{"compound": "wurtzite GaN", "space_group": "P63mc", "system": "Mo on Ga's site, charge +1, spin 1, about C3v symmetry, nucleus: N with 1 Mo at 1.97 Å and 3 Ga at 1.98 to 1.99 Å, 1.97 Å from the atom with the most spin, mean of 3 alike", "method": "HSE06", "principal ¹⁴N hyperfine value (smallest in size) [MHz]": -1.27, "principal ¹⁴N hyperfine value (middle in size) [MHz]": -2.41, "principal ¹⁴N hyperfine value (largest in size) [MHz]": -4.38, "core-polarization part of the isotropic ¹⁴N hyperfine coupling [MHz]": -0.34}
{"compound": "wurtzite AlN", "space_group": "P63mc, No. 186", "system": "Y_Al-N_i associate, charge +1, spin 1, about C1 symmetry, nucleus: N with 4 Al at 1.84 to 1.91 Å, 2.89 Å from the atom with the most spin", "method": "HSE06", "principal ¹⁴N hyperfine value (smallest in size) [MHz]": 1.74, "principal ¹⁴N hyperfine value (middle in size) [MHz]": 1.76, "principal ¹⁴N hyperfine value (largest in size) [MHz]": 4.32, "core-polarization part of the isotropic ¹⁴N hyperfine coupling [MHz]": -0.69}